Compound  Space group  Case  Theory  Remark  Result
β-Ga2O3  C2/m  Nb on Ga's site, charge +2, on the Ga site with 6 O at 1.94 to 2.07 Å, atom: Ga with 6 O at 1.91 to 2.16 Å, 3.1 Å from the defect  HSE06 ΔSCF on r2SCAN geometries  such values missed their lab check, which had only other elements  Ga 2p binding energy shift with respect to the corresponding site in the pristine bulk 0.97 eV; Ga 2p core-level binding energy shift relative to the average over Ga sites in the perfect crystal 0.93 eV
amorphous InGaZnO4  -  Ga atom (with a share of the trapped electrons; neighbours O at 1.90, 1.91 and 1.95 Å; nearest metal In at 2.95 Å; 1.38 Å from the defect) at an O vacancy (charge 0; the missing O was bonded to 3 In and 1 Ga; nearest metals Ga at 1.4 Å, In at 1.9 Å, In at 2.2 Å, In at 2.6 Å and Ga at 3.4 Å)  r2SCAN ΔSCF  not checked against measurements; a learned potential made the glass  XPS chemical shift ΔE_b of the Ga 2p level relative to its mean in the defect-free film -0.10 eV